Computed values

Formula, Space group, Case, Functional, Result
Sc8Si5, I4/mcm, element: Si, r²SCAN, γ (most stable face and termination) 1.18 J/m^2; top-view Si coverage of the most stable facet 47 %
PtCu, P-6m2, -, r²SCAN, γ (most stable face and termination) 1.21 J/m^2; work function of the most stable termination of the lowest-energy surface 5.69 eV
Ca2N, Fd-3m, -, r2SCAN+rVV10, γ (most stable face and termination) 0.71 J/m^2; work function of the most stable termination of the lowest-energy surface 2.72 eV
Ta2Se, P4/nmm, -, r2SCAN+rVV10, γ (most stable face and termination) 0.27 J/m^2; work function of the most stable termination of the lowest-energy surface 3.76 eV
CaY14HfON15, Pmma, -, r2SCAN+rVV10, γ (most stable face and termination) 0.92 J/m^2; work function of the most stable termination of the lowest-energy surface 1.26 eV
Sr8O7, P4/mmm, -, r2SCAN+rVV10, γ (most stable face and termination) 0.53 J/m^2
CsSc2Zr14Ga4Si10Sb2, Cmmm, -, r²SCAN, γ (most stable face and termination) 0.28 J/m^2; work function of the most stable termination of the lowest-energy surface 1.71 eV
Hf2Se, P6_3/mmc, -, r²SCAN, γ (most stable face and termination) 1.26 J/m^2; work function of the most stable termination of the lowest-energy surface 4.91 eV